Calculated properties

reaction Mo(Cp)* → Mo(cyclo[CCHCHCHCH])* + H* on Mo/N-terminated β-Mo2N(001) | harmonic transition-state theory on r²SCAN+rVV10//rev-vdW-DF2 (remark: the same calculation in rev-vdW-DF2 missed its lab check on barriers) | log10 of the forward rate constant in s⁻¹ at 200 °C 5.7 | log10 of the forward rate constant in s⁻¹ at 300 °C 6.8 | log10 of the forward rate constant in s⁻¹ at 400 °C 7.6 | lg(k_rev/s⁻¹) at 300 °C, site-normalised, unit coverages 6.7